Calculated properties

The (010) surface of Cd3HgS3Se (Cm) (10.4 Å film) was studied in HSEsol, where its electron affinity equals 4.29 eV.
Within r²SCAN+SOC, a (0001)-oriented Mg₄Pt₃ surface (#166) (7.1 Å thick layer) is found to have a work function of 3.23 eV.
Within r²SCAN+rVV10, Ta₂WMn (#51) is found to have a density of states within about 0.2 eV of the Fermi level of 0.527 states/eV per atom.
Within HSE12s, Hf₆GeAs₂ (#189) is found to have a theoretical band gap of 0.00 eV.
Cl substituting for S in Zr2S (P-3m1) (1 in 9) was studied in MACE-MPA-0 (machine-learned potential), where its substitution energy equals 1.41 eV.
Within LDA, BiInSb₆Te₁₂ (#1) is found to have a theoretical gap between filled and empty levels of 0.182 eV.
Within HSE06, a neutral N vacancy in K3CoN6O12 (Fm-3) (44-atom cell, from the pure elements) (remark: doubtful: it includes the strain energy of another functional's geometry) is found to have a defect formation energy of 1.08 eV.
Within MS2, Nb4CoIr3Pb4 (P-43m) is found to have a hole mass (harmonic mean over directions) of 0.699 m_e and an energy of mixing from NbIrPb and NbCoPb in the F-43m structure of 7.680 meV/atom.
Within PBEsol, Hf₃Zr₂C₃N₂ (#1) is found to have a density of states within about 0.4 eV of the Fermi level of 0.222 states/eV per atom.
Within r²SCAN+D4, iodine on the sulfur site in AlPSSe₃ (#1) (substituted fraction x = 1/8) is found to have a net spin moment of the cell of 1 μB and a largest spin moment on one atom of 0.248 μB.
The (110) surface of Sn2HgS3 (I4/mmm) (11.5 Å film) was studied in PBEsol, where its ionization energy equals 4.38 eV.
Within PBEsol, the (100) face of sodium chromate(VI) (Na₂CrO₄) (#121) (13.8 Å thick layer) is found to have an electron affinity of 3.99 eV.
Within r²SCAN+rVV10, Rb₂CaNiF₆ (#225) is found to have a largest spin moment on one atom of 1.763 μB.
Co₃Cu₂NiAl₆ (#6) was studied in PBEsol, where its energy of mixing from Co5NiAl6 and Cu5NiAl6 in the P2/m structure equals -11.62 meV/atom.
A neutral tantalum-site vacancy in TaNb₂N₃ (#44) (24-atom host supercell, chemical potentials taken from the elemental phases) was studied in SevenNet-l3i5 (machine-learned potential), where its defect formation energy equals 3.35 eV.
Within PBEsol, the (010) surface of CdSnGe2O6 (C2/c) (10.0 Å film) is found to have a surface energy of 0.39 J/m2.